Formula	Space group	Case	Theory	Remark	Result
Ni₅GeS₂	I4/mmm	neutral Ni_Ge, 32-atom cell, from the pure elements	r²SCAN+rVV10	doubtful: the cells may be in different spin or electronic states, so their differences needn't come from the stated change	ΔE_f 1.5 eV
Zn₂NBr	Pna2₁	-	PET-OMAD-S (machine-learned potential)	-	volume per atom 17 Å³/atom
ruthenium diselenide (RuSe₂)	C2/m	two-dimensional crystal, 2 layers	HSE06+D3	-	cleavage energy E_cl 0.3 J m⁻²
KHBr₂ (100)	I4/mcm	3.6 Å film	LDA	-	electron affinity χ 2.3 eV
Mg₄Rh₂Ag₃ intermetallic	P3̄m1	neutral Ag_Rh, 36-atom cell, from the pure elements	PET-OMAD-S (machine-learned potential)	-	ΔE_f 0.3 eV
V₄ZnC₂S	P6̄m2	neutral C_S, 32-atom cell, from the pure elements	PBEsol	-	ΔE_f 1.4 eV
HfZr₄Ag intermetallic	P4/mmm	(110) slab, 4.4 Å film	PBEsol	-	surface energy 1.6 J m⁻²
CaPd₂Sn intermetallic	Pna2₁	-	PBEsol	-	volume per atom 21 Å³/atom
Ti4Pt3NiGe4	R3m	Co substituting for Ni, 1 in 4	r²SCAN	-	computed largest gap near E_F 0.955 eV; computed energy gap between occupied and unoccupied states 0.000 eV
Zr₃NbRu intermetallic	R3m	-	PET-OMAD-S (machine-learned potential)	-	incompressibility 121 GPa
MgNi₂In intermetallic	-	(101̄0)-oriented film, about 11 Å thick (on the ordered crystal's own axes), with Ga for the outermost In	HSE06	-	density of states within about 0.2 eV of the Fermi energy 0.485 states/eV per atom
YSc₂Cu intermetallic	Cmcm	-	HSE06	-	density of states within about 0.4 eV of the Fermi energy 0.692 states/eV per atom
BaSrLaFeO₆	F4̄3m	-	HSE06	not the ground state	crystal density 5.951 g cm⁻³; mean nearest-neighbor separation 2.120 Å; a 8.318 Å; mean bond length at the Ba site for 12-fold coordination 2.949 Å; mean bond length at the Sr site for 12-fold coordination 2.949 Å
Ca₂BiSb (calcium bismuth antimonide)	R3m	(112̄0) slab, 9.8 Å film	PBEsol	-	surface energy 0.7 J m⁻²
RbKAg₂Te₂ (rubidium potassium silver telluride)	P3̄m1	-	SG4	-	hole effective mass (harmonic mean over directions) 0.111 mₑ
TiAuIn2	P4/mmm	neutral Ti vacancy, 32-atom cell	HSE06	-	density of states within about 0.4 eV of the Fermi energy 0.443 states/eV per atom
MoAl₅ intermetallic	P6₃22	Sb_Al (site 1 of 3), 1 in 30	LDA	-	density of states within about 0.4 eV of the Fermi energy 0.234 states/eV per atom
Mo₈Cr intermetallic	I4/mmm	(110) slab, 13.1 Å film	HSE06	doubtful: it includes the strain energy of another functional's geometry	surface energy 3.2 J m⁻²
Hf2IrCo2	P4/mbm	(101) surface, 9.1 Å film	LDA	doubtful: it includes the strain energy of another functional's geometry	surface energy 2.7 J m⁻²
Re₂SSeTe₂	P1̄	two-dimensional crystal, 1 layer	r²SCAN+D3(BJ)	-	ionization potential 5.1 eV
NiPdAl2Pb2	P-4m2	-	LDA	doubtful: it includes the strain energy of another functional's geometry	alloy formation enthalpy from the F4̄3m parent compounds NiAlPb and PdAlPb 2.650 meV atom⁻¹
LaScCu2Ni2	P-3m1	-	PBEsol	-	density of states within about 0.4 eV of the Fermi energy 0.658 states/eV per atom; alloy formation enthalpy from the P6/mmm parent compounds LaScCu₄ and LaScNi₄ -7.965 meV atom⁻¹
Rh6B2Sn3Bi2	P-62m	Fe substituting for Rh, 1 in 12	PET-OMat-S (machine-learned potential)	-	substitution energy 1.2 eV
Al₈C₃N₄	R3̄m	Cl_N (site 2 of 2), 1 in 12	r²SCAN+D4	-	substitution energy 5.5 eV